Computed values

Sc on Mg's site next to interstitial H in MgO (Fm-3m) (charge 0, C3v symmetry) was studied in PBEsol at r2SCAN's lattice, where its H–Sc bond length at the defect equals 1.719 angstrom.